{"compound": "a-Si3N4 with 4.3 NH2/nm² and 4.3 NH/nm²", "system": "reaction Mo(CO)6 → MoC6O6(NH2)* (in which the surface's Si-N bond parts, with what it took from the surface in brackets) at a full inhibitor layer of pivalic acid (bound by tBuCOOH + NH2* → C5H9O2* + NH3; 3.4 per nm²), less one molecule per cell,, 1.16 nm² surface unit cell", "method": "r2SCAN+rVV10", "remark": "not checked against measurements; its edge-sharing tetrahedra may be unusually reactive; one patch of a glass that a learned potential made; the slab has a lower form", "transition-state energy (relative to the separated reactants) [eV]": 1.79, "activation barrier (from the adsorbed state) [eV]": 2.37, "shift of the transition-state energy by the inhibitor (inhibited less uninhibited surface, each at its best site) [eV]": 0.79, "reaction energy (from the separated reactants to the adsorbed products) [eV]": 0.52}